DFT results

At the r2SCAN level, LaMgGa$_2$Al (space group I-4m2) shows a formation energy of -0.55 eV/atom. According to r2SCAN, LiPbPuO$_5$ (space group C2/c) has a nearest neighbours (Pu–O) of 1.86 Å, a nearest neighbours (Li–O) of 1.99 Å and a nearest neighbours (Pb–O) of 2.31 Å. According to r2SCAN, SrIrPt (space group Imma) has an electrons per atom (filled shells, Ir 5d) of 8.2, a band centre from the Fermi level (filled shells, Ir 5d) of -2.37 eV, an electrons per atom (filled shells, Pt 5d) of 9.1 and a band centre from the Fermi level (filled shells, Pt 5d) of -3.34 eV. At the r2SCAN level, Hf$_6$MoIr$_5$ (space group Cmmm) shows an absorption of a small sphere in water (400 to 700 nm) of 12 μm²/μm³ and an absorption of a small sphere in water (700 to 1350 nm) of 6.8 μm²/μm³. At the r²SCAN+U level, NaPuO3 (space group Pnma) shows a sizes of spin moments (with spin-orbit coupling, Pu) of 2.59 μB and a net spin moment (with spin-orbit coupling) of 2.84 μB per formula unit. According to r²SCAN shifted to the HSE06 gap, KLiGeO3 (space group Cmcm) has a refractive index at long wavelengths of 1.71, an electronic permittivity of 2.92, a refractive index at 589 nm of 1.73, a birefringence at long wavelengths of 0.046, a birefringence at 589 nm of 0.050 and a Abbe number of 55. At the r2SCAN level, Nb2NiCu (space group P4/mmm) (remark: metallic, and in good metals electrons carry most of the heat) shows a bulk over shear modulus of 3.86, a longitudinal sound speed of 5.35 km/s, a transverse sound speed of 2.35 km/s, a mean sound speed of 2.65 km/s, a Debye temperature of 324 K and a minimum lattice thermal conductivity of 0.94 W/(m K). At the r²SCAN+rVV10 level, elemental selenium (space group Cc) shows a bulk modulus of 8 GPa. In experiments on Se (hexagonal, P3121), the bulk modulus is 9.1 GPa (298 K). According to r²SCAN + SOC, Hg$_3$O(AsO$_4$) (space group P2$_1$/c) has a valence spin splitting of 0.00 meV, a valence spin splitting coefficient α of 0.00 eV Å, a conduction spin splitting of 0.00 meV and a conduction spin splitting coefficient α of 0.00 eV Å. At the r2SCAN level, Fe$_3$Ge (space group Pmmn) shows an interband ε2 (3 eV) of 13 and an interband ε2 (5 eV) of 7.4. At the r2SCAN level, LaRuAl$_5$ (space group P4/mmm) shows an elastic constant (C11) of 187 GPa, an elastic constant (C12) of 36.6 GPa, an elastic constant (C13) of 46.7 GPa, an elastic constant (C33) of 176 GPa, an elastic constant (C44) of 69.1 GPa and an elastic constant (C66) of 54.8 GPa. At the r²SCAN+U level, K$_2$CePuO$_4$ (space group P2/m) shows an electron mass (at 4° from a) of 5.9 m_e, an electron mass (along b) of 8.6 m_e and an electron mass (at 4° from the normal to the ab plane) of 46 m_e.